| compound | case | method | remark | result |
|---|---|---|---|---|
| InGaZnO$_4$ (amorphous, low density, 5.53 g/cm³) | O atom (bonded to 2 Ga and 1 Zn at 1.87 to 1.93 Å), quenched sample no. 2, free of defects | HSE06 on r²SCAN geometries | such values missed their lab check; a learned potential made the glass | ¹⁷O NMR quadrupolar coupling parameter C_Q 4.76 MHz |
| a-HfO$_2$ with an OH site density of 6.7 sites/nm² | reaction [C6H6N]* + Hf(MeCp)2Me2 → Me* + [C6H6N]Hf(MeCp)2Me (Hf(MeCp)2Me2 = dimethylbis(methylcyclopentadienyl)hafnium) at a full inhibitor layer of aniline (bound by aniline + OH* → C6H6N* + H2O; 4.2 per nm²), 1.19 nm² surface unit cell | ωB97M-V//r²SCAN+rVV10 | not checked against measurements; a higher saddle may lie on the way; from a constrained structure, not a true saddle; one patch of a glass that a learned potential made | E$_{TS}$ − E(separated reactants) 1.23 eV |
| reaction FCN(g) → CN(g) + F(g) | parent molecule: cyanogen fluoride | CCSD(T)//ωB97X-D3(BJ) | not checked against measurements | bond strength (BDE, 0 K) 5.19 eV |
| 4H-SiC | F interstitial, 4H polytype, -1 charge state, defect concentration 1×10²⁰ cm⁻³, free-carrier scattering neglected, RTA at 300 K | PBEsol (partly with r²SCAN force constants) + T-matrix and Boltzmann transport | the same calculation in r2SCAN missed its lab check on dopants that give free carriers; the defect's scattering is probably a little low; from a small supercell, whose images affect the defect strongly | cut-off frequency below which phonon modes account for 50% of the lattice heat conduction 3.9 THz; phonon MFP at 50% thermal conductivity accumulation 950 nm |
| the gas-phase dissociative electron attachment e⁻ + SiHFCl → SiHF + Cl⁻ | - | PBE0-D3(BJ)//ωB97X-D3(BJ) | not checked against measurements | reaction threshold energy from thermochemistry at 0 K 0.05 eV |
| a-In–Ga–Zn–O with cation ratio In:Ga:Zn = 5:1:3 | Zn atom (bonded to 4 O at 1.94 to 2.11 Å), quenched sample no. 3, free of defects | LAK on r²SCAN geometries | such values missed their lab check; a learned potential made the glass | QCC C_Q for Zn-67 14.9 MHz |
| oxygen vacancy (V_O) in amorphous indium gallium zinc oxide with In:Ga:Zn = 1:3:6 | 154-atom model no. 5 | r2SCAN | a learned potential made the glass; not checked against measurements | E$_m$ (long-range, from the deepest site), q = +2 1.58 eV |
| the reaction MoO(OH)* → MoO* + OH* on Si-terminated hexagonal MoSi2(10-11) | - | RPBE//rev-vdW-DF2 | the barrier may be far too high, as the path may not begin at the reactant's lowest pose | E$_{TS}$ − E$_{IS}$, with the adsorbed reactant as initial state 0.96 eV |
| a regular Si-N bond near the interface of nitrided SiO2 on Si(001) | 1.5 Å into the amorphous SiO2 from interface 1, total charge 0, reaction: Si-N + H2O → Si-OH + H-N | RPBE + transition-state theory with a kT/h prefactor | one path at one site in one model; not checked against measurements | order of magnitude, log10(k/s⁻¹), of the forward rate with zero-point vibrational energy correction at 125 °C -0.9; order of magnitude, log10(k/s⁻¹), of the forward rate with zero-point vibrational energy correction at 400 °C 5.0; log10(k$_{rev}$/s⁻¹) with zero-point energy correction at 125 °C 2.5; log10(k$_{rev}$/s⁻¹) with zero-point energy correction at 400 °C 7.0 |
| ZrCl4 adsorbed on hydroxylated α-Al2O3(0001), with 15.3 bridging OH per nm² | coverage 0.73 per nm², intact | RPA+rSE@PBEsol//r²SCAN+rVV10 | not checked against measurements | adsorption energy E$_{ads}$ (negative = exothermic) -2.67 eV |
| the reaction CCN* → C2* + N* on Si-terminated NbSi2(10-12) | - | rev-vdW-DF2 | this method missed its lab check; the surface itself rearranges | E$_{TS}$ − E$_{IS}$, with the adsorbed reactant as initial state 1.14 eV |
| Si$_2$H$_6$ adsorbed on Br-precovered Mo(110) with 6.2 Br atoms per nm² | 1.12 nm² surface supercell | rev-vdW-DF2 | an adsorbed state may be short-lived; only a state on top of the layer, and a chemisorbed one may have been missed; it may split as it lands | q$_{ads}$ (Bader) -0.02 e; adsorbate-induced work function change 0.02 eV; harmonic ν$_{max}$ of the adsorbate 2159 cm-1 |